[DFT (PBEsol)] Nb2VC2 [C2/m], (001) surface, 5.5 Å film: DOS near E_F (about ±0.2 eV) = 0.739 states/eV per atom
[GW (G₀W₀@r2SCAN)] ordered W0.5Mo0.5STe [P2/m, no. 10], 2D slab, 2L: calculated smallest direct gap = 1.902 eV
[PET-OMat-S (machine-learned potential)] Ga2Ni3Mn [P-3m1, no. 164]: cell volume per atom = 12.2 Å³ per atom
[HSE06 hybrid DFT] Ga9ZnMg2 [P4/mmm, no. 123], Al at the Ga position (Al(Ga)) (site 3 of 4), 1-in-18 replacement: DOS near E_F (about ±0.4 eV) = 0.297 states/eV per atom
[DFT-LDA] NbZr3HfS10 [P3m1, no. 156], Se at the S position (Se(S)) (site 7 of 10), 1-in-30 replacement (remark: doubtful: it includes the strain energy of another functional's geometry): substitution energy = 0.82 eV
[r2SCAN meta-GGA] Al4Ni4CoTi(0 1 0) slab [Cm, no. 8], 6.1 Å slab: work function Φ = 4.74 eV
[DFT (PBEsol)] Zn4RhIrSi2 [P-6m2, no. 187]: enthalpy of formation = -0.42 eV per atom
[r2SCAN meta-GGA] Ir5Co3Rh [Imm2, no. 44]: total magnetic moment per atom = 0.66 μB/atom
[HSE06 hybrid DFT] GaZnPdRu(1 1 0) slab [F-43m, no. 216], 6.4 Å slab (remark: doubtful: it includes the strain energy of another functional's geometry): surface energy per unit area = 1.75 J m⁻²
[DFT (PBEsol)] CrTiLiNaSe4 [P2/m, no. 10]: DOS near E_F (about ±0.4 eV) = 0.441 states/eV per atom, spin polarization near the Fermi level = 60.33 %, largest local spin magnetic moment μ_spin = 2.839 Bohr magnetons
[HSE06 hybrid DFT] SrLaAgIn, (110) film, about 8 Å thick, with Ga for the outermost In: calculated E_g = 0.00 eV
[vdW-DF3-opt2] Zn2ScLa [P4/mmm, no. 123]: DOS near E_F (about ±0.4 eV) = 0.953 states/eV per atom
[MACE-MPA-0 (machine-learned potential)] HgCu2SiSe2Te2 [C2, no. 5], Sb at the Te position (Sb(Te)), 1-in-8 replacement: substitution energy = 0.62 eV
[r2SCAN meta-GGA] CuB2SnO6 [P-1], neutral B vacancy, 30-atom cell, from the pure elements: E_form = 10.18 eV
[HSE06 hybrid DFT] ordered SrSe0.8Te0.2 [I4/m, no. 87]: calculated smallest direct gap = 3.260 eV
[DFT (PBEsol)] ZnBeGe2As4(1 0 0) slab [I-4, no. 82], 8.3 Å slab: calculated smallest direct gap = 0.446 eV
[r2SCAN meta-GGA] Nb4Mo3Rh [Pmmm], W substituting for Nb (next to 4 Mo and 4 Rh), 1 in 16: DOS near E_F (about ±0.4 eV) = 0.649 states/eV per atom
[HSE06 hybrid DFT] ordered In0.4Ga0.2Al0.4P0.6Sb0.4 [C2, no. 5]: calculated E_g = 1.33 eV
[HSE06 hybrid DFT] ZrTaRu [I4mm] (remark: doubtful: it includes the strain energy of another functional's geometry): enthalpy of formation = -0.52 eV per atom
[r2SCAN+rVV10] Al2InAsSb2(0 1 0) slab [Imm2, no. 44], 19.4 Å slab: electron affinity (EA) = 4.23 eV
[DFT (PBEsol)] NbZr3HfN5 [I4mm, no. 107], neutral Hf vacancy (V(Hf)), calculated in a cell of 50 atoms (remark: doubtful: the cells may differ in a second way, such as a distortion that only some of them made, so their differences needn't come from the stated change): DOS near E_F (about ±0.4 eV) = 0.337 states/eV per atom
[DFT (PBEsol)] ZrSc3N4 [Cmmm, no. 65], neutral Zr vacancy (V(Zr)), relative to the pure elements, supercell of 32 atoms: E_form = 6.26 eV
[r2SCAN meta-GGA] Sr2OTe [Cmcm, no. 63]: calculated E_g = 2.02 eV
[DFT (PBEsol)] Pt3Hf2Mg2 [R3m, no. 160], Pb at the Mg position (Pb(Mg)) (13-fold site), 1-in-8 replacement: DOS near E_F (about ±0.4 eV) = 0.426 states/eV per atom